Calculated properties

| Formula | Symmetry | Theory | Remark | Result |
|---|---|---|---|---|
| Al5Mo | P6_322, hexagonal | mBEEF | - | density of states within about 0.4 eV of the Fermi energy 0.185 states/eV per atom |
| FeMoTa2 | P4/mmm, tetragonal | DFT-LDA | doubtful | magnetocrystalline anisotropy energy (positive for an easy axis) 0.036 meV atom⁻¹ |